First-principles data

When SnZrSe4 (space group I-4) is calculated with PBE, the formation energy per atom is -0.64 eV/atom.
When α-LiNOSi is calculated with PBEsol, the formation energy per atom is -1.97 eV/atom.
When La2In (space group P63/mmc) (on the lattice of Gd2In) is calculated with PBEsol, the calculated band gap is 0.00 eV.
We ran RPBE on zinc-blende AlAs (space group F-43m) (+1.5% uniaxial strain along [111]) and found that its effective mass of electrons is 0.33 m0. In experiments on unstrained AlAs (zinc blende, F-43m), the electron mass is 0.71 m_e (density-of-states).
We ran GFN1-xTB (tight binding) on Ge3C (space group R3m) and found that its average volume per atom is 18.6 Å3/atom.
We ran r2SCAN on SrAg2 (space group Imma) (+1% biaxial strain in the (001) plane) and found that its N(E) within ~0.2 eV of EF is 0.358 states/eV per atom.
We ran PBEsol on tetragonal Ge5Si3Sn2 (space group I-4m2, #119) (uniaxially strained by -1.6% along [110]) and found that its mean lateral strain ε_lat is 0.480 %.
We ran r2SCAN on SrNbO3 (space group P4/mbm) (+1.6% uniaxial strain along [001], other dimensions held) and found that its N(E) within ~0.2 eV of EF is 0.254 states/eV per atom.